Calculations on a Ga atom (bonded to 5 O; 3.57 Å from the defect) at an O vacancy (charge 0; the missing O was bonded to 1 Ga and 3 Zn; nearest metals Ga at 1.6 Å, Zn at 1.8 Å, Zn at 1.8 Å, Zn at 3.1 Å and Ga at 3.4 Å) in amorphous InGaZnO4 (cooled at 3 K/ps) with LAK on r2SCAN geometries (remark: such values missed their lab check; a learned potential made the glass) yield a ⁷¹Ga QCC (C_Q) of -10.0 MHz. Calculations on a Ga atom (bonded to 4 O; 3.79 Å from the defect) at interstitial H (charge -1; as a hydroxyl; nearest metals Ga at 2.3 Å, Ga at 2.5 Å, Ga at 2.6 Å, Ga at 2.9 Å and Ga at 3.2 Å) in amorphous Ga₂O₃ (a-Ga₂O₃) with HSE06 on r2SCAN geometries (remark: such values missed their lab check; a learned potential made the glass; metals trap two of the electrons, and in HSE06 such forms are almost never as stable as charge +1; includes a lasting rearrangement of the glass) yield a ⁷¹Ga QCC (C_Q) of -17.6 MHz.